Computed values

| Formula | Symmetry | Case | Functional | Remark | Result |
|---|---|---|---|---|---|
| hexagonal Ru (ruthenium) | P63/mmc | B_i-C_i defect pair, 96-site supercell, 2.74 Å apart, sharing 2 host neighbours, B beside 6 Ru, C beside 6 Ru | RPBE on rescaled r2SCAN geometries | not checked against measurements; may not be converged with the cell's size | E_bind (> 0 attractive, < 0 repulsive) -0.204 eV |
| orthorhombic NiSi (nickel monosilicide) | Pnma | carbon-oxygen complex with each atom occupying its own nickel vacancy in an off-centre position, MnP type structure, 96-site supercell, 2.78 Å apart, on lattice sites 2.65 Å apart, sharing no host neighbours, C beside 4 Si and 1 Ni, O beside 3 Si | RPBE on rescaled r2SCAN geometries | not checked against measurements; may include binding to the vacancies beside the guests; the interaction reaches far, so further shells and periodic images may matter | E_bind (> 0 attractive, < 0 repulsive) 0.642 eV |
| one Hf atom on substrate-free monolayer 1H-MoTe2 with an isolated O_Te point defect in the top Te sublayer | - | - | r2SCAN+rVV10 | this method missed its lab check; the atom pulls one of the sheet's from its place | E_sheet + E_free atom − E_sheet+atom at the most stable site 6.11 eV; energy at the most stable site relative to bulk Hf 0.58 eV; energy of the lowest-energy site referenced to the adatom on the pristine sheet -3.96 eV |
| Co | Fm-3m | Cu-O pair (Cu on Co's site and interstitial O), 108-site supercell, 3.95 Å apart, sharing 1 host neighbour, O beside 6 Co | PBEsol on rescaled r2SCAN geometries | not checked against measurements | E_bind (> 0 attractive, < 0 repulsive) -0.035 eV |